L21 ZnCo$_2$Ge by DFT (LDA) => mean density of states in a window of roughly ±0.2 eV centred on E$_F$ 0.648 states/eV per atom, average Fermi velocity 2.667 10⁵ m/s, largest local magnetic moment (spin contribution) 0.000 Bohr magnetons
dhcp Co (space group P6$_3$/mmc, no. 194) by DFT (PBEsol) => mean density of states in a window of roughly ±0.2 eV centred on E$_F$ 0.866 states/eV per atom, average Fermi velocity 3.354 10⁵ m/s, DOS spin polarization near E$_F$ -64.91 %, largest local magnetic moment (spin contribution) 1.694 Bohr magnetons, relative energy vs. the I4/mmm polymorph -104.0 meV per atom [experiment: Co (phase not stated): ordered moment = 1.71 μB (for Co, net of 3d and 4s parts, neutron diffraction)]
Cu3 In1 (space group Pm$\bar{3}$m, no. 221) by DFT (PBE) => mean density of states in a window of roughly ±0.2 eV centred on E$_F$ 0.295 states/eV per atom, average Fermi velocity 11.56 10⁵ m/s, arithmetic mean of the Voigt and Reuss shear moduli 35.18 GPa, isotropic Young's modulus in the Voigt–Reuss–Hill (VRH) scheme 95.34 GPa, elastic stiffness constant C$_{11}$ 131.4 GPa, elastic stiffness constant C$_{12}$ 98.63 GPa
Ge1 Se2 (space group P$\bar{3}$m1, no. 164) by DFT (LDA) => mean density of states in a window of roughly ±0.2 eV centred on E$_F$ 0.344 states/eV per atom, average Fermi velocity 3.431 10⁵ m/s
B1 Pd2 (space group I4/mcm, no. 140), on the lattice of Ni2B by DFT (PBE) => mean density of states in a window of roughly ±0.2 eV centred on E$_F$ 0.336 states/eV per atom
Co1 Cu1 (space group P3m1, no. 156) by DFT (PBEsol) => mean density of states in a window of roughly ±0.2 eV centred on E$_F$ 0.777 states/eV per atom, DOS spin polarization near E$_F$ -55.31 %, largest local magnetic moment (spin contribution) 1.675 Bohr magnetons
Ba2 Nb1 O6 Zr1 (space group P4/mmm, no. 123), -1.5% uniaxial strain along [001] by revPBE => mean density of states in a window of roughly ±0.2 eV centred on E$_F$ 0.231 states/eV per atom, strain-induced change in total energy 2.644 meV per atom, uniaxial tensile stress (negative in compression) -3.801 GPa
A15 V$_3$Si, +2% biaxial strain in the (001) plane, other dimensions held by PW91 => mean density of states in a window of roughly ±0.2 eV centred on E$_F$ 1.509 states/eV per atom